## PbN2S2 [P212121], neutral V_N center (1-fold site), 40-atom cell, from the pure elements
rVV10 results
E_form: 0.08 eV

## Pd3TlH [Pm-3m], neutral V_H center, 40-atom cell, from the pure elements
r2SCAN results
E_form: 0.45 eV

## Ta4V2C3 [P3m1], neutral Ta interstitial, 36-atom cell, from the pure elements
HSE06 results
remark: doubtful: it includes the strain energy of another functional's geometry
E_form: 10.71 eV

## ordered ZnSe0.4Te0.6 [Imm2], neutral V_Zn center (next to 3 Se and 1 Te), 30-atom cell, from the pure elements
PBEsol results
remark: doubtful
E_form: 2.46 eV

## Fe4CoNi3B4 [Amm2], neutral Ni_Fe center (next to 4 B, 1 Co, 3 Fe and 7 Ni), 36-atom cell, from the pure elements
r2SCAN results
E_form: -0.12 eV

## KCdN3O6 [R3], neutral O interstitial, 33-atom cell, from the pure elements
PBEsol results
E_form: -0.49 eV

## LiRh4GaO8 [F-43m], neutral Ga_Rh center, 56-atom cell, from the pure elements
rev-vdW-DF2 results
remark: doubtful: it includes the strain energy of another functional's geometry
E_form: -3.11 eV

## TiMo2Si2C5 [P3m1], neutral V_C center (site 1 of 5), 40-atom cell, from the pure elements
HSE06 results
remark: doubtful: it includes the strain energy of another functional's geometry
E_form: 0.80 eV

## CoMoP2 [P63/mmc], neutral Co_P center, 32-atom cell, from the pure elements
r2SCAN results
remark: doubtful
E_form: 2.70 eV

## ordered Sc0.4In0.4Ga0.2N [Immm], neutral Ga_Sc center, 30-atom cell, from the pure elements
r2SCAN+SOC results
remark: doubtful: it includes the strain energy of another functional's geometry
E_form: 4.02 eV

## SnGe3 [C2], neutral Sn vacancy (site 1 of 2), 36-atom cell, Sn-rich
LDA results
remark: doubtful: it includes the strain energy of another functional's geometry
E_form: 2.61 eV

## AlH3 [Cmcm], neutral H vacancy (site 2 of 4), 72-atom cell, Al-rich
r2SCAN results
E_form: 1.30 eV